First-principles data

compound; symmetry; case; functional; remark; γ_surf [J/m2]
Pb6S5; C2/m; (110) surface, 5.9 Å film; N12; doubtful: it includes the strain energy of another functional's geometry; 0.2
CsVSe2; C2/c; (001) surface, 5.3 Å film; SevenNet-l3i5 (machine-learned potential); -; 0.4
(11-20) Pd2ZrO6 surface; P-31m; 10.2 Å thick; r2SCAN; -; 1.8
(100) Sr2Sb surface; I4/mmm; 9.9 Å thick; LDA; doubtful: it includes the strain energy of another functional's geometry; 0.5
(101) PbBaCl4 surface; P4/mmm; 16.3 Å thick; rSCAN; doubtful: it includes the strain energy of another functional's geometry; 0.2
(100) HgMgS2 surface; Pna21; 3.5 Å thick; PBEsol; -; 0.3
In5P3As2; C2; (100) surface, 9.4 Å film; r2SCAN; -; 0.9
(001) AlCo surface; P213; 9.1 Å thick; PET-OMat-S (machine-learned potential); -; 2.0
(110) half-Heusler RhThSb surface; -; 11.7 Å thick; r2SCAN+SOC; -; 1.2
TiNi4P2; P42/mnm; (001) surface, 3.5 Å film; HISS; doubtful: it includes the strain energy of another functional's geometry; 2.0
V3GaC; Cmcm; (110) surface, 8.5 Å film; PBEsol; -; 3.1
(100) Cu3Au4 surface; I4/mmm; 4.4 Å thick; WC; doubtful: it includes the strain energy of another functional's geometry; 1.7
(11-20) PtSbSe surface; P3m1; 15.5 Å thick; PET-OMat-S (machine-learned potential); -; 0.7
MgCd3S2Te2; Cm; (010) surface, 10.9 Å film; PET-MAD-S 1.6+D3(BJ) (machine-learned potential); -; 0.5
Ba2Se3; P-1; (010) surface, 9.8 Å film; optB88-vdW; doubtful: it includes the strain energy of another functional's geometry; 0.6
Ba2HfOS3; Immm; (010) surface, 5.0 Å film; PBEsol; -; 0.5
(001) CoHf2N2 surface; I4/mmm; 11.6 Å thick; r2SCAN; doubtful: the cells may be in different spin or electronic states, so their differences needn't come from the stated change; 1.6
Sr4SbTe2Cl; I4/mmm; (100) surface, 9.8 Å film; r2SCAN; -; 0.4
CrRu3; Imm2; (100) surface, 6.7 Å film; PET-OMat-S (machine-learned potential); -; 2.9
(010) MgBaF4 surface; Cmcm; 21.6 Å thick; LDA; doubtful: it includes the strain energy of another functional's geometry; 0.4
(11-20) Al6CuPt3 surface; P3m1; 6.3 Å thick; r2SCAN; -; 1.5
(101) Al2Ru3Ti surface; P4/mmm; 11.4 Å thick; r2SCAN; -; 2.7
(001) FeMn2 surface; C2/c; 9.8 Å thick; MACE-MPA-0 (machine-learned potential); -; 2.7
MnAl; Pmma; (100) surface, 21.3 Å film; PBEsol; -; 1.9
Mg4IrPtAl2; P-6m2; (11-20) surface, 6.5 Å film; SG4; doubtful: it includes the strain energy of another functional's geometry; 1.5
NiBiTe; P3m1; (11-20) surface, 16.0 Å film; LDA; doubtful: it includes the strain energy of another functional's geometry; 0.9
Sc3CuZn3Si2; P-62m; (10-10) surface, 11.1 Å film; PBEsol; -; 1.8
(100) MnCs2F2Cl4 surface; I4/mmm; 3.4 Å thick; r2SCAN; -; 0.2
Li2BaMg2Si2; R-3m; (10-10) surface, 6.5 Å film; PBEsol; -; 1.0
(100) ZnPt7Si2 surface; I4/mmm; 5.9 Å thick; MACE-MPA-0 (machine-learned potential); -; 1.7
(100) CoSc5 surface; C2/m; 10.1 Å thick; HSEsol; doubtful: it includes the strain energy of another functional's geometry; 1.2
(110) Al5Ir4Nb surface; P4/mmm; 6.3 Å thick; optB88-vdW; doubtful: it includes the strain energy of another functional's geometry; 2.0